First-principles data

formula & space group & case & functional & remark & result \\
\hline
splitting of adsorbed cyclo[CH(SiI2)CHCHCHCH] into adsorbed Cp and adsorbed SiI2 on the Ni/Si-terminated (111) facet of NiSi & - & - & harmonic transition-state theory on optB88-vdW//rev-vdW-DF2 & the same calculation in rev-vdW-DF2 missed its lab check on barriers & log₁₀ of the forward rate constant k_f (s⁻¹) at 200 °C 8.0; log₁₀ of the forward rate constant k_f (s⁻¹) at 300 °C 9.0; log₁₀ of the forward rate constant k_f (s⁻¹) at 400 °C 9.7 \\
amorphous mixed oxide of indium, gallium and zinc in the atomic proportions 3:1:2 & - & O atom (neighbours Ga at 1.86 Å (which has 4 O), Ga at 1.96 Å (4 O), In at 2.27 Å (5 O), In at 2.57 Å (6 O); 2.08 Å from the defect) at an O vacancy (charge 0; the missing O was bonded to 1 In, 2 Ga and 1 Zn; nearest metals In at 1.7 Å, Ga at 2.0 Å, Zn at 2.1 Å, Ga at 2.2 Å and In at 3.7 Å) & HSE06 ΔSCF on r²SCAN geometries & not checked against measurements; a learned potential made the glass; it may ionize in a larger cell & O 1s core-level shift (CLS) from the mean O binding energy in the pristine film 0.27 eV \\
reaction Cu(cod)* + O* → Cu(cyclo[CH2CH2CHCHCH2CHCHCH])* + OH* on Cu(111) & - & cod: 1,5-cyclooctadiene & harmonic transition-state theory on r²SCAN+rVV10//rev-vdW-DF2 & the same calculation in rev-vdW-DF2 missed its lab check on barriers; a lower minimum lies just before the saddle & base-10 logarithm of the per-site forward rate constant in s⁻¹ at 200 °C and unit coverages 6.9; base-10 logarithm of the per-site forward rate constant in s⁻¹ at 300 °C and unit coverages 7.9; base-10 logarithm of the per-site forward rate constant in s⁻¹ at 400 °C and unit coverages 8.6 \\
aqueous [Co(C2H3N3)(H2O)5]³⁺ & - & octahedral, singlet, ligand bound by 1 ring N, protonated at ring N; ligand, in any protonation state: 1,2,4-triazole & ωB97M-V/SMD//B3LYP-D4 with no outer waters & - & intrinsic atomic orbital partial charge on cobalt 1.49 e; intrinsic atomic orbital charge on the 1,2,4-triazole ligand 0.40 e; average H2O ligand charge (IAO) 0.22 e; charge of the most positive hydrogen atom in the intrinsic atomic orbital basis 0.458 e \\
two layers of pseudomorphic Ti on Ta(110) & - & - & DFT (PBEsol) & the added element's arrangement is assumed & vacuum work function 4.32 eV \\
Cu native-oxide surrogate, Cu2O(100) with 5.6 bridging OH per square nanometer & - & reaction C6H11O* + H2O → C6H12O + OH* at a full inhibitor layer of 3-hexyne (bound by hexyne + H* → C6H11*; 2.8 per nm²), 1.43 nm² cell & r²SCAN+rVV10 & the reference surface relaxed to a lower form & product-state length of the newly formed O–Cu bond 1.85 Å \\
[Ni(H2O)6]²⁺ + C2H6O7P2²⁻ = [Ni(C2H6O7P2)(H2O)4] + 2 H2O (aqueous) & - & ligand, in any protonation state: 1-hydroxyethane-1,1-diphosphonate & r²SCAN-D4/SMD//B3LYP-D4 with no outer waters & the same calculation in ωB97M-V/SMD missed its lab check; the method's mean absolute error on like measurements is 8.8 log units & log10 K_assoc at T = 25 °C 16.2 \\
the aqueous conversion of [ZnI(H2O)5]⁺ (octahedral, singlet) to [ZnI(H2O)4]⁺ (trigonal bipyramidal, singlet) & - & balanced by liquid water & LC-ωPBE-D3(BJ)/SMD//B3LYP-D4 with no outer waters & not checked against measurements & ΔG⦵ at 25 °C -6.9 kJ/mol \\
F-43m SiGe host with gallium incorporated at 3.12% of the silicon lattice positions (7.3×10²⁰ cm⁻³) & - & ordered alloy, periodic array of neutral dopants, at the undoped r2SCAN lattice, no spin-orbit coupling & LAK on r²SCAN geometries & not checked against measurements & dopant scattering strength for holes 0.34 eV from the band edge at scattering vector 0.57 Å⁻¹, as rms matrix element times cell volume 75 eV Å³ \\
gaseous ZrH & - & name: zirconium monohydride & PBE0-D3(BJ)//ωB97X-D3(BJ) & not checked against measurements & VDE of the anion 0.64 eV \\
gaseous W(NH2)3 & - & name: triamidotungsten & binary-encounter-Bethe (BEB) theory on Hartree-Fock orbitals with an ωB97M-V threshold & not checked against measurements; Hartree-Fock's electronic state may differ from DFT's & total electron-impact ionization cross section at 8 eV 0.0898 Å²; total electron-impact ionization cross section at 10 eV 0.493 Å²; total electron-impact ionization cross section at 12 eV 1.46 Å²; total electron-impact ionization cross section at 15 eV 3.07 Å²; total electron-impact ionization cross section at 20 eV 5.94 Å²; total electron-impact ionization cross section at 30 eV 9.81 Å² \\
Mo & Im-3m & in tension along [111], other stresses relaxed & DFT (PBEsol) & the same calculation in r2SCAN missed its lab check; in r2SCAN an instability sets in before the peak & theoretical tensile strength, taken at the first true-stress peak 32.0 GPa \\
wurtzite AlN with Lu on 8.33% of the cation sites & - & (0001) film at -1% biaxial strain, one quasi-random Al44Lu4N48 cell & r²SCAN+rVV10 & - & mean Born effective charge of Al, ⊥ c 2.55 e; average Born effective charge of Al, ∥ c 2.70 e; mean Born effective charge of Lu, ⊥ c 2.83 e; average Born effective charge of Lu, ∥ c 3.04 e; mean Born effective charge of N, ⊥ c -2.58 e; average Born effective charge of N, ∥ c -2.72 e \\
zirconium-doped R3m InGaZnO4 with a dopant concentration of 3.1×10²¹ cm⁻³ (25% of the gallium sites) & - & crystal with Ga and Zn in separate layers, periodic array of neutral dopants, at the undoped r2SCAN lattice, no spin-orbit coupling & r2SCAN meta-GGA & the same calculation in HSE06 missed its lab check & electron optical effective mass 0.641 m_e; ω_p (unscreened) 2.57 eV \\
gas-phase ion-pair dissociation e⁻ + CFClBr → CFBr⁺ + Cl⁻ + e⁻ & - & - & PBE0-D3(BJ)//ωB97X-D3(BJ) & not checked against measurements & thermochemical threshold E_th(0 K) 8.96 eV \\
Pca2_1 ZrO2 (001) slab in vacuum (6 cation layers) & - & polar axis c, with 2 HCl taken up on each face per 27 Å² cell, faces named by its polarization as cut & r²SCAN+rVV10 & not checked against measurements; the film left that phase as it relaxed, and what it became depends on the search & (d_1,2 − d_bulk)/d_bulk for cation planes numbered from the +P face -8.3 %; (d_2,3 − d_bulk)/d_bulk for cation planes numbered from the +P face 6.8 %; (d_3,4 − d_bulk)/d_bulk for cation planes numbered from the +P face -7.3 %; (d_4,5 − d_bulk)/d_bulk for cation planes numbered from the +P face 6.8 %; (d_5,6 − d_bulk)/d_bulk for cation planes numbered from the +P face -8.3 % \\